Simulation summary

| crystal | space group | method | density of electronic states g(E) within roughly 0.4 eV on either side of the Fermi level [states/eV per atom] |
|---|---|---|---|
| V2Nb2B3 | #12 | optB86b-vdW | 0.474 |